[optB88-vdW//r²SCAN+rVV10] clean W(110), reaction [C6H6N]* + AlCl3 → Cl* + [C6H6N]AlCl2* at a full inhibitor layer of aniline (bound by aniline → C6H6N* + ½ H2; 2.7 per nm²), 1.48 nm² of surface per supercell (remark: not checked against measurements): ΔE‡ relative to the separated reactants = -0.45 eV, Ea from the adsorbed state = 1.28 eV, ΔEr for forming the adsorbed products from the non-interacting reactants = -1.29 eV
[r²SCAN+rVV10] bare (100) face of TiN, reaction C4H12NSi* → CH3* + C3H9NSi* at a full inhibitor layer of bis(dimethylamino)dimethylsilane (bound by SiMe2(NMe2)2 → SiC4H12N* + C2H6N*; 1.1 per nm²), 1.78 nm² of surface per supercell (remark: this method missed its lab check on layers' densities and losses): barrier height = 1.71 eV